First-principles data

- Sr2MnSn2O8 [C2/m], 300 K: r²SCAN+U κL along a 7.7 W m⁻¹ K⁻¹, lattice thermal conductivity along [010] 12 W m⁻¹ K⁻¹, c-axis lattice thermal conductivity 10 W m⁻¹ K⁻¹
- HfTi2Pd4Sb4 [I-42m], 600 K: DFT-r2SCAN κL along a 4.0 W m⁻¹ K⁻¹, lattice thermal conductivity along [010] 4.0 W m⁻¹ K⁻¹, c-axis lattice thermal conductivity 4.1 W m⁻¹ K⁻¹
- AlSiCN [P3m1], 600 K: DFT-r2SCAN phononic part of the thermal conductivity 110 W m⁻¹ K⁻¹, lattice thermal conductivity κ_pure of isotopically pure material 110 W m⁻¹ K⁻¹, lattice thermal conductivity κL for 100 nm grains 52 W m⁻¹ K⁻¹, lattice component of thermal diffusivity 33 mm²/s, ρc_v 3.38 MJ/(m³ K), heat-capacity-weighted anharmonic linewidth-to-frequency ratio in percent 0.48
- ZnNi9O10 [P-1], 600 K: r²SCAN+U phononic part of the thermal conductivity 9.6 W m⁻¹ K⁻¹, lattice thermal conductivity κ_pure of isotopically pure material 9.7 W m⁻¹ K⁻¹, lattice thermal conductivity κL for 100 nm grains 6.8 W m⁻¹ K⁻¹, lattice component of thermal diffusivity 2.3 mm²/s, ρc_v 4.26 MJ/(m³ K), heat-capacity-weighted anharmonic linewidth-to-frequency ratio in percent 4.2
- HfRuIrGa [F-43m], 300 K: DFT-r2SCAN phononic part of the thermal conductivity 14 W m⁻¹ K⁻¹, lattice thermal conductivity κ_pure of isotopically pure material 15 W m⁻¹ K⁻¹, lattice thermal conductivity κL for 100 nm grains 9.8 W m⁻¹ K⁻¹, lattice component of thermal diffusivity 5.5 mm²/s, ρc_v 2.57 MJ/(m³ K), heat-capacity-weighted anharmonic linewidth-to-frequency ratio in percent 0.38
- La2TiS5 [Pnma], 600 K: DFT-r2SCAN κL along a 0.99 W m⁻¹ K⁻¹, lattice thermal conductivity along [010] 1.6 W m⁻¹ K⁻¹, c-axis lattice thermal conductivity 1.0 W m⁻¹ K⁻¹
- B6C [R-3m], 600 K: DFT-r2SCAN κL along a 54 W m⁻¹ K⁻¹, lattice thermal conductivity along [010] 54 W m⁻¹ K⁻¹, c-axis lattice thermal conductivity 35 W m⁻¹ K⁻¹
- BaCrTeO6 [C2], at 300 K: DFT-r2SCAN κL along a 4.0 W m⁻¹ K⁻¹, lattice thermal conductivity along [010] 3.8 W m⁻¹ K⁻¹, c-axis lattice thermal conductivity 2.2 W m⁻¹ K⁻¹